Calculated properties

[DFT-LDA] SnMoSe4 (P-6m2), iodine atom occupying a selenium lattice site (next to 3 Mo), 1 in 16: average DOS within approximately ±0.4 eV of the Fermi level = 0.365 states/eV per atom
[HSE06@PBE] HfZrP2Cl2 (Pm), two-dimensional (2D) nanosheet, 1 layer: theoretical direct gap Eg,dir = 2.852 eV
[EAM (force field)] TaCu (P-6m2), (11-20) surface, 7.0 Å film: E_surf = 2.1 J/m^2
[DFT (r2SCAN)] (1 0 0) GaAl4P5 surface (Imm2), 7.7 Å film: electron affinity (EA) = 4.3 eV